* kesterite-type Cu₂ZnSnSe₄: r2SCAN volumetric mass density 5.63 g/cc, energy relative to competing phases 6 meV atom⁻¹, cohesive energy E_c 3.30 eV atom⁻¹ [experimental value: density = 5.68 g/cm³ (tetragonal)]
* rhombohedral ordered TbSe₀.₅S₀.₅ (No. 160): r2SCAN volumetric mass density 7.80 g/cc, energy relative to competing phases -4 meV atom⁻¹, N(E_F) 0.13 per eV per atom
* orthorhombic Ba24 Co1 O40 V7 (No. 44): r2SCAN+U volumetric mass density 5.72 g/cc, energy relative to competing phases 22 meV atom⁻¹
* rhombohedral Hf1 Se2 (No. 166): r2SCAN+rVV10 volumetric mass density 6.71 g/cc, energy relative to competing phases 29 meV atom⁻¹, cohesive energy E_c 5.55 eV atom⁻¹ [experimental value: Hf1 Se2 (P-3m1): density = 7.46 g/cm³]
* La23AgAl72 (P-6m2): PBEsol volumetric mass density 4.22 g/cc, energy relative to competing phases 28 meV atom⁻¹, N(E_F) 0.37 per eV per atom
* tetragonal S1 Si1 Y2 (No. 141): r2SCAN volumetric mass density 4.24 g/cc, energy relative to competing phases 17 meV atom⁻¹, cohesive energy E_c 5.58 eV atom⁻¹, N(E_F) 0.15 per eV per atom
* cubic perovskite LaTiO₃: r2SCAN+rVV10 volumetric mass density 6.46 g/cc, energy relative to competing phases 38 meV atom⁻¹, cohesive energy E_c 7.09 eV atom⁻¹, N(E_F) 0.40 per eV per atom
* rhombohedral Al2 N3 Ti5 (No. 166): r2SCAN volumetric mass density 4.52 g/cc, energy relative to competing phases 9 meV atom⁻¹, cohesive energy E_c 5.91 eV atom⁻¹, N(E_F) 0.53 per eV per atom
* MgPd6In (Fm-3m): r2SCAN volumetric mass density 10.34 g/cc, energy relative to competing phases 18 meV atom⁻¹, cohesive energy E_c 4.06 eV atom⁻¹, N(E_F) 0.88 per eV per atom
* Cu2CdGeTeS3 (Cm): r2SCAN volumetric mass density 5.11 g/cc, energy relative to competing phases 41 meV atom⁻¹, cohesive energy E_c 3.39 eV atom⁻¹
* triclinic Ag7 Cd4 Ge4 In1 S16 (No. 1): r2SCAN volumetric mass density 4.72 g/cc, energy relative to competing phases 50 meV atom⁻¹, cohesive energy E_c 3.23 eV atom⁻¹
* tetragonal Ga3 Mn1 Ni4 (No. 123): r2SCAN volumetric mass density 8.64 g/cc, energy relative to competing phases 32 meV atom⁻¹, cohesive energy E_c 4.16 eV atom⁻¹, N(E_F) 0.48 per eV per atom
* cubic B12 Ce1 (No. 225): r2SCAN volumetric mass density 4.19 g/cc, energy relative to competing phases 57 meV atom⁻¹, cohesive energy E_c 6.28 eV atom⁻¹, N(E_F) 0.24 per eV per atom
* Mn7F16 (P-1): r2SCAN+U volumetric mass density 3.73 g/cc, energy relative to competing phases 25 meV atom⁻¹
* MgHgSe2 (Pmn21): r2SCAN+rVV10 volumetric mass density 5.79 g/cc, energy relative to competing phases 35 meV atom⁻¹, cohesive energy E_c 2.82 eV atom⁻¹
* orthorhombic Al1 Cd1 S1 Sb1 (No. 29): r2SCAN volumetric mass density 4.50 g/cc, energy relative to competing phases 30 meV atom⁻¹, cohesive energy E_c 3.11 eV atom⁻¹
* orthorhombic Ni3 Rh1 Zr4 (No. 25): r2SCAN volumetric mass density 7.86 g/cc, energy relative to competing phases 11 meV atom⁻¹, cohesive energy E_c 5.80 eV atom⁻¹, N(E_F) 0.68 per eV per atom
* Zr4SnS8 (R-3m): r2SCAN+rVV10 volumetric mass density 3.99 g/cc, energy relative to competing phases 63 meV atom⁻¹, cohesive energy E_c 5.57 eV atom⁻¹, N(E_F) 0.39 per eV per atom
* olivine-type NaErGeO₄: HSE06 volumetric mass density 5.70 g/cc, energy relative to competing phases -36 meV atom⁻¹
* LiH5C3O4 (P21/c): r2SCAN+rVV10 volumetric mass density 1.58 g/cc, energy relative to competing phases 155 meV atom⁻¹, cohesive energy E_c 4.61 eV atom⁻¹
* Th3Sb4 (I-43d): r2SCAN+rVV10 volumetric mass density 9.39 g/cc, energy relative to competing phases -95 meV atom⁻¹, cohesive energy E_c 5.44 eV atom⁻¹
* hexagonal Sn3 Te3 Y10 (No. 189): r2SCAN volumetric mass density 6.05 g/cc, energy relative to competing phases 36 meV atom⁻¹, cohesive energy E_c 4.60 eV atom⁻¹, N(E_F) 0.54 per eV per atom
* orthorhombic Mo1 Ta2 Ti1 (No. 71): r2SCAN volumetric mass density 12.26 g/cc, energy relative to competing phases 52 meV atom⁻¹, cohesive energy E_c 6.62 eV atom⁻¹, N(E_F) 1.01 per eV per atom
* orthorhombic Al1 O5 Ti2 (No. 63): r2SCAN volumetric mass density 3.88 g/cc, energy relative to competing phases 28 meV atom⁻¹, cohesive energy E_c 6.65 eV atom⁻¹
* C2H6N4S2 (C2/c): r2SCAN+rVV10 volumetric mass density 1.66 g/cc, energy relative to competing phases 111 meV atom⁻¹, cohesive energy E_c 4.05 eV atom⁻¹
* RaCa2O3 (P-3m1): r2SCAN volumetric mass density 5.89 g/cc, energy relative to competing phases 133 meV atom⁻¹, cohesive energy E_c 5.21 eV atom⁻¹
* hexagonal Cu1 Ga3 Ta2 (No. 194): r2SCAN volumetric mass density 12.01 g/cc, energy relative to competing phases -28 meV atom⁻¹, cohesive energy E_c 5.00 eV atom⁻¹, N(E_F) 0.17 per eV per atom
* monoclinic Cd7 Hg24 Mo1 Se32 (No. 8): r2SCAN+rVV10 volumetric mass density 7.39 g/cc, energy relative to competing phases 70 meV atom⁻¹, cohesive energy E_c 2.18 eV atom⁻¹, N(E_F) 0.05 per eV per atom
* AlB2-type USi₂: r2SCAN volumetric mass density 8.77 g/cc, energy relative to competing phases -31 meV atom⁻¹, cohesive energy E_c 5.36 eV atom⁻¹, N(E_F) 0.69 per eV per atom [experimental value: density = 9.25 g/cm³ (β, hexagonal, X-ray density)]
* alpha-Y₂TiO₅: r2SCAN volumetric mass density 4.73 g/cc, energy relative to competing phases -20 meV atom⁻¹, cohesive energy E_c 7.12 eV atom⁻¹
* In5As3Se3 (Cm): r2SCAN volumetric mass density 5.30 g/cc, energy relative to competing phases 14 meV atom⁻¹, cohesive energy E_c 3.07 eV atom⁻¹
* rhombohedral Al1 S1 Si1 (No. 166): r2SCAN+D4 volumetric mass density 2.25 g/cc, energy relative to competing phases 23 meV atom⁻¹